DFT results

Compound & Space group & Case & Method & E_surf [J m-2] \\
\hline
InBi & F-43m & (110) surface, 4.8 Å film & GGA-PBEsol & 0.3 \\
rock-salt RbBr & Fm-3m & (110) surface, 9.7 Å film & GGA-PBEsol & 0.2 \\
NiAs-type CrSb(11-20) slab & - & 4.0 Å thin film & GGA-PBE & 0.7 \\
trigonal N3 Ti1 Zr2(10-10) slab & P-3m1, no. 164 & 10.9 Å thin film & MACE-MPA-0 (machine-learned potential) & 2.4 \\